Simulation summary

wurtzite AlN with Mg on 37.5% of the cation sites and Mo on 12.5% of the cation sites, stress-free, one quasi-random Al24Mg18Mo6N48 cell by r2SCAN+rVV10 (remark: an electronic state is unsure) → average bond length of Al 1.888 Å